Si: silicon with 1 F, 3 Si and 1 H added, in charge state +2, structure 6b9e10 by PBEsol => relative energy (starting structure = 0) 0.59 eV
HfO2: polar orthorhombic HfO2 with 2 H added, in charge state +2, structure 54b5c4 by r2SCAN => relative energy (starting structure = 0) -0.43 eV
GaN: GaN with 1 O added, and 1 Ga and 1 N removed, in charge state −1, structure 7fd9bb by PBEsol => relative energy (starting structure = 0) -1.12 eV